Calculated properties

We ran DFT-HSE06 on Hg4Mg2Se3S3 [P1] and found that its mean electron effective mass is 0.13 electron masses.

We ran DD-RSH-CAM on hexagonal La2O3 [P-3m1] (+1.5% uniaxial deformation along [11-20]) and found that its calculated smallest direct gap is 6.623 eV. In experiments on La2O3 (C-form, Ia-3), the optical gap is 5.6 eV (film, onset of strong absorption, UV absorption edge).

We ran MACE-MPA-0+D3(BJ) (machine-learned potential) on AlLi2BS4 [I-4] and found that its elastic constant C44 is 44.92 GPa, its Poisson's ratio (Hill average) is 0.313, its longitudinal speed of sound in a polycrystal is 6.795 km/s, its transverse speed of sound in a polycrystal is 3.542 km/s and its elastic Debye temperature is 460.7 K.

We ran DFT-r2SCAN on sodium calcium lanthanum fluoride (NaCaLaF6) [P3] (remark: without LO-TO splitting) and found that its highest zone-center phonon frequency is 407 cm⁻¹.

When palladium nickel arsenide (PdNiAs) [P-62m] is calculated with optPBE-vdW, the volume is 14.4 Å³ per atom.

We ran DFT-r2SCAN on intermetallic RuIr [P4/nmm] (fixed RuNi cell) and found that its density of states within about 0.2 eV of the Fermi level is 0.719 states/eV per atom, its mean Fermi velocity is 7.645 10⁵ m/s, its Drude plasma energy (mean over directions) is 11.00 eV, its Drude plasma energy (in the basal plane) is 11.43 eV, its Drude plasma energy (along c) is 10.09 eV and its resistivity times mean free path, ρλ (mean over directions) is 3.791 10⁻¹⁶ Ω m².

When ordered Mg0.8Cd0.2O [C2/m] is calculated with DFT-PBEsol, the bulk modulus is 154 GPa.

We ran rSCAN on InNb4C2O [P-6m2] and found that its density of states within about 0.2 eV of the Fermi level is 0.372 states/eV per atom.